Simulation summary

formula; case; functional; remark; initial-state O 1s core-level shift (CLS) from the mean O binding energy in the defect-free film [eV]
a-InGaZnO4 (cooling rate 270 K/ps); O atom (neighbours Ga at 1.86 Å (which has 4 O), In at 2.15 Å (6 O), In at 2.35 Å (6 O), In at 2.45 Å (6 O)), defect-free, quenched sample 1; r2SCAN meta-GGA; "not checked against measurements; a learned potential made the glass"; 0.21